Calculations on Li2Lu2Y4N7 in R-3m (spin-orbit: if heavy) with Ziman's formula (on r2SCAN's electron-phonon coupling, with PBEsol's spin-orbit correction) yield a temperature coefficient of the phonon-limited resistivity at 300 K of 0.468 % per K.

With Ziman's formula (on r2SCAN's electron-phonon coupling, with PBEsol's spin-orbit correction), we obtain for PdPtBe4 in Pmn21 (spin-orbit: if heavy) a temperature coefficient of the phonon-limited resistivity at 300 K of 0.412 % per K.

Calculations on TaN in P-62m (spin-orbit: if heavy) with Ziman's formula (on r2SCAN's electron-phonon coupling, with PBEsol's spin-orbit correction) yield a temperature coefficient of the phonon-limited resistivity at 300 K of 0.438 % per K.

With Ziman's formula (on r2SCAN's electron-phonon coupling, with PBEsol's spin-orbit correction), we obtain for HfBeSi in P63/mmc (spin-orbit: if heavy) a temperature coefficient of the phonon-limited resistivity at 300 K of 0.426 % per K.

Calculations on TaCrB2 in Amm2 (spin-orbit: if heavy) with Ziman's formula (on r2SCAN's electron-phonon coupling, with PBEsol's spin-orbit correction) yield a temperature coefficient of the phonon-limited resistivity at 300 K of 0.412 % per K.

With Ziman's formula (on r2SCAN's electron-phonon coupling, with PBEsol's spin-orbit correction), we obtain for ZrTa2C2 in Immm a temperature coefficient of the phonon-limited resistivity at 300 K of 0.423 % per K.